{"compound": "Mg-Sc-Au-Al compound Mg2ScAu4Al", "space_group": "R-3m, no. 166", "system": "neutral Sc vacancy, 32-atom host supercell", "method": "PBEsol", "density of states within about 0.4 eV of the Fermi level [states/eV per atom]": 0.384}
{"compound": "stage-2 lithiated graphite (LiC12)", "system": "freestanding sheet, 1L", "method": "PET-OMat-S (machine-learned potential)", "remark": "doubtful: it includes the strain energy of another functional's geometry", "energy of formation [eV per atom]": -0.14}
{"compound": "MgCu2O3", "space_group": "Pmmn", "system": "Bi substituting for Cu, 25% Bi", "method": "MN15-L", "density of states within about 0.4 eV of the Fermi level [states/eV per atom]": 0.341}
{"compound": "In3Ga2AsSb4", "space_group": "Cm", "method": "r²SCAN", "lattice constant a [Å]": 23.06, "lattice constant b [Å]": 4.451, "lattice constant c [Å]": 6.309, "density [g/cm³]": 5.571, "mean distance to the nearest neighbour [Å]": 2.642, "β of the conventional cell [°]": 105.7}
{"compound": "Sn4SeTe3", "space_group": "Cmmm", "system": "P substituting for Se, 1 in 4", "method": "LDA", "remark": "doubtful: it includes the strain energy of another functional's geometry", "substitution energy [eV]": 1.14}
{"compound": "Hf2CSb", "space_group": "P63/mmc", "system": "(11-20) surface, 5.1 Å film", "method": "BEEF-vdW", "density of states within about 0.2 eV of the Fermi level [states/eV per atom]": 0.558}
{"compound": "Mo2Re2S7Se", "space_group": "Pm", "method": "HSE06+D3(BJ)", "density of states within about 0.4 eV of the Fermi level [states/eV per atom]": 0.320}
{"compound": "zirconium telluride (ZrTe3)", "space_group": "P21/m, no. 11", "system": "S-on-Te substitution (site 1 of 3), 1/24 substitution", "method": "rev-vdW-DF2", "remark": "doubtful: it includes the strain energy of another functional's geometry", "substitution energy [eV]": -0.79}
{"compound": "Ba2VS4", "space_group": "I4/mmm", "system": "(100) surface, 11.5 Å film", "method": "PBEsol", "surface energy [J/m²]": 0.51}
{"compound": "EuTiO3Cl", "system": "(100) thin film, thickness ≈ 9 Å, S substituted for the outermost O", "method": "HSE06", "largest spin moment on one atom [μB]": 6.018}
{"compound": "BaMg2S3", "space_group": "Immm", "system": "Te substituting for S (6-fold site), 1 in 27", "method": "LDA", "remark": "doubtful: it includes the strain energy of another functional's geometry", "substitution energy [eV]": 1.59}
{"compound": "rubidium lithium aluminum hydride (Rb2LiAlH6)", "space_group": "P-3m1, no. 164", "system": "neutral F at an interstitial site, 60-atom host supercell", "method": "BEEF-vdW", "net spin moment of the cell [μB]": 1, "largest spin moment on one atom [μB]": 0.077}